Heusler MnFe2Ga / DFT-PBEsol (remark: not the ground state) / DOS near EF (about ±0.2 eV): 0.419 states/eV per atom / ⟨vF⟩: 1.660 10⁵ m/s / spin polarization around the Fermi energy: 75.43 % / largest local magnetic moment (spin contribution): 2.321 Bohr magnetons
MoGeO2 (R-3m), -3% uniaxial strain along [11-20], other dimensions held / SevenNet-0 (machine-learned potential) / strain-induced change in total energy: 2.728 meV atom⁻¹ / uniaxial tensile stress (negative in compression): -2.392 GPa
NaSr2TlCl6 (R3) / DFT-r2SCAN / lowest zone-center optical phonon frequency (negative if imaginary): 42.33 1/cm / average high-frequency dielectric constant: 2.688 / directionally averaged long-wavelength refractive index: 1.639 / Δn (ne − no): -0.021
KInF2Cl2 (P4/mmm) / RS-DDH / calculated energy band gap: 6.6 eV